Simulation summary

Compound  Space group  System  Theory  Result
Sr2MgIn7  P-4m2  -  vdW-DF-cx  density of states within about 0.4 eV of the Fermi level 0.301 states/eV per atom
NbFeIrAl  F-43m  neutral V_Ir, 32-atom simulation cell  GGA-PBEsol  density of states within about 0.4 eV of the Fermi level 0.546 states/eV per atom; spin polarisation near the Fermi level 56.63 %; net spin moment of the cell 4.695 μB; largest spin moment on one atom 1.364 μB
MgCuSi  P31m  -  r²SCAN  density of states within about 0.4 eV of the Fermi level 0.372 states/eV per atom
ScRh3B  Pm-3m  neutral Rh interstitial, 35-atom cell  HSE  density of states within about 0.4 eV of the Fermi level 0.416 states/eV per atom
6R-TaSe2  R3m  -  DFT-LDA  density of states within about 0.4 eV of the Fermi level 0.559 states/eV per atom
BaAg2  Cmmm  In substituting for Ag, 1 in 16  MS-PBEl  density of states within about 0.4 eV of the Fermi level 0.477 states/eV per atom
pyrochlore Gd2Ir2O7  -  -  GGA-PBEsol  density of states within about 0.4 eV of the Fermi level 0.413 states/eV per atom; spin polarisation near the Fermi level -1.55 %; largest spin moment on one atom 6.828 μB
PdSi  P4/nmm  -  AM05  density of states within about 0.4 eV of the Fermi level 0.264 states/eV per atom
YPd6Cu6  C2/m  Cd_Pd (site 3 of 3), 1-in-12 replacement  r2SCAN+SOC  density of states within about 0.4 eV of the Fermi level 0.333 states/eV per atom
Ti3Ir2Sn3  P-62m  Sc_Ti, 1-in-9 replacement  HSE  density of states within about 0.4 eV of the Fermi level 0.520 states/eV per atom
BaAuGe  P2_13  -  DFT-LDA  density of states within about 0.4 eV of the Fermi level 0.486 states/eV per atom
Zr2C  P-3m1  neutral C vacancy, 27-atom cell  TM  density of states within about 0.4 eV of the Fermi level 0.865 states/eV per atom
HfTaSe3Te  P3m1  As_Te, 1-in-4 replacement  r2SCAN+D3(BJ)  density of states within about 0.4 eV of the Fermi level 0.334 states/eV per atom
SrNi3Al2  P6/mmm  -  r²SCAN  density of states within about 0.4 eV of the Fermi level 0.417 states/eV per atom
Pu2TaRh9  P-3m1  -  mBEEF  density of states within about 0.4 eV of the Fermi level 2.680 states/eV per atom
Sc8SnSb5  I-4  As_Sb (site 1 of 2), 1-in-10 replacement  r2SCAN+SOC  density of states within about 0.4 eV of the Fermi level 0.912 states/eV per atom
TaNb2Fe8Al  P3m1  Cu substituting for Fe (site 2 of 4), 1 in 24  r²SCAN  density of states within about 0.4 eV of the Fermi level 0.775 states/eV per atom; spin polarisation near the Fermi level 14.98 %; net spin moment of the cell 44.25 μB; largest spin moment on one atom 2.498 μB
Sc2PtPd  P4/mmm  neutral Pd_Pt, 32-atom simulation cell  r²SCAN  density of states within about 0.4 eV of the Fermi level 0.609 states/eV per atom
Zr4AlN2  Cmcm  -  GGA-PBEsol  density of states within about 0.4 eV of the Fermi level 0.412 states/eV per atom; shear modulus (Hill average) 98.47 GPa; Young's modulus (Hill average) 247.7 GPa; Poisson's ratio (Hill average) 0.258
TaNb5C6  P-3m1  S substituting for C (site 3 of 3), 1 in 24  HSE  density of states within about 0.4 eV of the Fermi level 0.255 states/eV per atom
La6RhZn2  P-62m  neutral Zn_i, 27-atom simulation cell  HSE  density of states within about 0.4 eV of the Fermi level 0.915 states/eV per atom
BaAg2Ge2  I4/mmm  Ga_Ge, doped with 10% gallium  r²SCAN  density of states within about 0.4 eV of the Fermi level 0.369 states/eV per atom
Y8CP3Se3  R-3m  -  r²SCAN  density of states within about 0.4 eV of the Fermi level 0.457 states/eV per atom
Ni3Ag6InSb  Cm  -  GGA-PBEsol  density of states within about 0.4 eV of the Fermi level 0.520 states/eV per atom
orthorhombic PtSi  -  -  DFT-LDA  density of states within about 0.4 eV of the Fermi level 0.256 states/eV per atom
Fe2PdAl2B2  Cmmm  neutral Fe_Al, 35-atom simulation cell  HSE  density of states within about 0.4 eV of the Fermi level 0.190 states/eV per atom; spin polarisation near the Fermi level 2.73 %; net spin moment of the cell 21.99 μB; largest spin moment on one atom 3.121 μB
YIrZn  P31m  -  HSE12  density of states within about 0.4 eV of the Fermi level 0.355 states/eV per atom
Ti2NbCo3  Imma  neutral Co_Ti (12-fold site), 24-atom simulation cell  HSE  density of states within about 0.4 eV of the Fermi level 0.393 states/eV per atom; spin polarisation near the Fermi level 27.35 %; net spin moment of the cell 16.54 μB; largest spin moment on one atom 2.122 μB
LaRh2ZnSi  P4/nmm  -  r²SCAN  density of states within about 0.4 eV of the Fermi level 0.416 states/eV per atom
Ba3LaSn2O9  P-3m1  -  GGA-PBEsol  density of states within about 0.4 eV of the Fermi level 0.661 states/eV per atom
NbPt12Al3  P4/mmm  neutral Pt vacancy (site 1 of 5), 32-atom cell  r2SCAN+SOC  density of states within about 0.4 eV of the Fermi level 0.427 states/eV per atom
BaZn2  Imma  La_Ba, 1-in-8 replacement  WC  density of states within about 0.4 eV of the Fermi level 0.680 states/eV per atom